DFT results

With DFT (PBEsol), we obtain for a (100)-oriented surface of AlCo3Ti2 (Cmmm) (4.1 Å thick film) a total magnetic moment per atom of 0.00 μB per atom.